Calculated properties

Q: What does PET-MAD-S 1.6 (machine-learned potential) give for ZnMoS4 in P2/c?
A: The atomic volume is 21.2 Å^3/atom.

Q: What does MACE-MPA-0 (machine-learned potential) give for tetragonal CdY2Ag in P4/mmm, #123 (+2.4% biaxial strain in the (001) plane)?
A: The lowest zone-centre optic mode frequency (negative when imaginary) is 74.62 cm-1.

Task: estimate the PET-MAD-S 1.6 (machine-learned potential) result for tetragonal MgAgP in P4/nmm, #129 (remark: without LO-TO splitting).
Answer: maximum zone-center phonon frequency (no LO-TO splitting) 333 cm-1

Task: estimate the GGA-PBEsol result for cubic LiNbPtHg in F-43m, #216.
Answer: atomic volume 15.7 Å^3/atom

Q: What does SCAN+rVV10 give for cubic Ra2LaMoO6 in Fm-3m, #225?
A: The atomic volume is 16.2 Å^3/atom.

Task: estimate the OFR2 result for BaSrMg4Ag6 in P6/mmm (+4.5% biaxial strain in the (10-10) plane, other dimensions held).
Answer: mean density of states in a window of roughly ±0.4 eV centred on EF 0.476 states/eV per atom

Q: What does DFT-LDA give for monoclinic Ta5Rh in C2/m, #12?
A: The calculated electronic band gap is 0.00 eV.

Q: What does GGA-PBEsol give for tetragonal Zr4AuCu in I422, #97?
A: The bulk modulus B is 128 GPa.